Computed values

We ran r2SCAN meta-GGA on Mg at the Cu Σ3 (111)[1-10] symmetric tilt GB (fcc) (most stable site, one solute atom per 0.66 nm²) and found that its r_min(Mg–Cu) measured from the solute is 2.57 angstrom, its Bader charge of the Mg solute is 1.59 e and its V_Vor(Mg solute) is 12.2 Å^3.